Simulation summary

PBE0-1/3 predicts that Li2YScS4 (No. 10) has a theoretical band gap of 3.95 eV.
DFT (r2SCAN) predicts that MgPb2Sn2S5 (R3m) has a lowest optical phonon at the zone centre (negative if imaginary) of 24.11 cm⁻¹.
DFT (PBEsol) predicts that Cs2MgI3Cl (No. 71) has a lowest optical phonon at the zone centre (negative if imaginary) of 25.39 cm⁻¹, a mean electronic relative permittivity of 3.407 and a long-wavelength refractive index (mean over directions) of 1.846.
WC gives WRuAl2 (No. 139) a density of states within about 0.2 eV of the Fermi level of 0.726 states/eV per atom and a mean Fermi velocity of 5.149 10⁵ m/s.
DFT (PBEsol) predicts that CaTi2N3 (No. 71) has a lowest optical phonon at the zone centre (negative if imaginary) of 136.7 cm⁻¹, an electron-phonon coupling constant λ of 0.336 and an electrons' mean free path at 300 K of 5.918 nm.
DFT (PBEsol) gives Sc2C (P-3m1) (-1% biaxial strain in the (0001) plane) (remark: without LO-TO splitting) a top optical phonon of 491 cm-1.
optB86b-vdW predicts that Hf2TaVS4Se4 (No. 12) has a net moment of 0.16 μB/atom.
DFT (LDA) gives SbS2 (No. 12) (ε_biax = -1% in the (001) plane) an energy relative to the unstrained cell of 1.281 meV/atom and a mean in-plane stress, positive in tension of -0.956 GPa.
DFT (LDA) gives Cs2Zn2SnTe4 (C2/m) an energy of formation of -0.65 eV/atom.
DFT (r2SCAN) predicts that Cd2Hg4SeS5 (No. 8) has an energy of formation of -0.42 eV/atom.
HSE06+D3(BJ) predicts that β-gold monoselenide (+1% axial strain in the [001] direction) has a lowest optical phonon at the zone centre (negative if imaginary) of 55.95 cm⁻¹.
DFT (PBEsol) gives CaPbSe2 (R-3m) an elastic constant C13 of 40.13 GPa, an elastic constant C33 of 83.84 GPa, an elastic constant C44 of 43.86 GPa, a Poisson's ratio (Hill average) of 0.260, a longitudinal speed of sound in a polycrystal of 3.866 km/s and a transverse speed of sound in a polycrystal of 2.202 km/s.